First-principles data

orthorhombic C1 O6 Pt1 Sn1 in #31 by r²SCAN+rVV10 -> volume per atom 12 Å^3/atom
AgAuO·H2O in P1 by r²SCAN+rVV10 -> heat of formation -0.6 eV/atom
rhombohedral CaMgO2 (calcium magnesium dioxide) in #166 by r²SCAN+rVV10 -> theoretical lowest direct bandgap 5.22 eV
triclinic Mo4 Na7 O24 Ta1 Tc3 in #1 by r²SCAN+U -> volume per atom 11 Å^3/atom
orthorhombic Ga1 N6 Ta3 in #33 by r2SCAN meta-GGA -> volume per atom 12 Å^3/atom
orthorhombic ordered Ta0.5Nb0.5S2 in #51 by r²SCAN+rVV10 -> maximum local magnetic moment 0.46 Bohr magnetons, saturation magnetisation μ_0M_s 0.00 T, lowest energy among non-FM spin configurations, referenced to FM -26 meV per magnetic atom
triclinic Bi6 Fe1 Nb3 O18 in #1 by HSE06 hybrid DFT -> theoretical bandgap energy 3.6 eV
CdSn5Sb2 in I-42m by r²SCAN+rVV10 -> magnetization M 0.0 μ_B/atom
cubic Be2 Fe1 Si1 in #225 by r2SCAN meta-GGA -> maximum local magnetic moment 1.59 Bohr magnetons, saturation magnetisation μ_0M_s 0.00 T, abs(P(EF)) 0.00 %, lowest energy among non-FM spin configurations, referenced to FM -127.8 meV per magnetic atom
monoclinic Bi1 Fe3 O6 in #7 by r²SCAN+U -> heat of formation -1.6 eV/atom
tetragonal Mn2 Pt1 in #123 by r2SCAN meta-GGA -> maximum local magnetic moment 3.95 Bohr magnetons, saturation magnetisation μ_0M_s 0.55 T, abs(P(EF)) 23 %, lowest energy among non-FM spin configurations, referenced to FM -206 meV per magnetic atom
RhTaMoO7 in P21212 by r²SCAN+rVV10 -> magnetization M 0.0 μ_B/atom